DFT results

Q: What does optB88-vdW give for CaGe2AsP (P2/m) (remark: doubtful: it includes the strain energy of another functional's geometry)?
A: The CaGe2P2–CaGe2As2 mixing energy (R-3m endmembers as reference) is 4.685 meV per atom.